With DFT (r2SCAN), we obtain for the (210) surface of WB2 (space group Pmmn) a surface formation energy of 3.5 J/m^2. With DFT (r2SCAN), we obtain for a (110)-oriented B<sub>2</sub>Ba<sub>2</sub>N<sub>4</sub>Sr surface (space group Fd-3m) (remark: may be polar) a surface formation energy of 1.0 J/m^2. Calculations on a (110)-oriented AlGaSb<sub>2</sub> surface (space group Pmn2<sub>1</sub>) with r2SCAN+rVV10 yield a surface formation energy of 0.8 J/m^2. Calculations on the (100) surface of BaPtSi3 (space group I4mm) with DFT (r2SCAN) yield a surface formation energy of 0.8 J/m^2. Calculations on the (10-17) surface of NaTlO2 (space group R-3m) with DFT (r2SCAN) yield a surface formation energy of 0.7 J/m^2. With DFT (r2SCAN), we obtain for a (10-14)-oriented Co<sub>3</sub>GeMn<sub>2</sub> surface (space group P-3m1) a surface formation energy of 2.2 J/m^2. With DFT (r2SCAN), we obtain for a (213)-oriented Al<sub>4</sub>C<sub>4</sub>Si surface (space group I-42m) (remark: may be polar) a surface formation energy of 2.0 J/m^2. With r2SCAN+rVV10, we obtain for the (001) surface of TaNbO5 (space group Cc) a surface formation energy of 1.3 J/m^2. Calculations on a (0001)-oriented B<sub>8</sub>Cd<sub>4</sub>PbZr<sub>5</sub> surface (space group P3m1) with DFT (r2SCAN) yield a surface formation energy of 0.2 J/m^2. With DFT (r2SCAN), we obtain for the (100) surface of TiSi2O6 (space group C2/c) a surface formation energy of 0.8 J/m^2. With DFT (r2SCAN), we obtain for a (001)-oriented CNTh surface (space group C2/m) a surface formation energy of 1.4 J/m^2. With r2SCAN+rVV10, we obtain for the (100) surface of Y3SiTe2 (space group C2/m) a surface formation energy of 0.4 J/m^2.